When the etch step *AsH + HF(g) → F (on 1 In) + *AsH-H (HF splitting its H-F bond; once the site has reacted with 1 HF) on clean In0.5Ga0.5As(110) surface (1.46 nm² slab model) is calculated with r2SCAN+rVV10 (remark: the alloy is an ordered stand-in), the length of the new arsenic–hydrogen bond in the reaction product is 1.52 Å.